Computed values

r2SCAN gives SrLa₃Si₄ [Amm2, no. 38] a density of 4.85 g/cm³ and a cohesive energy of 4.76 eV/atom.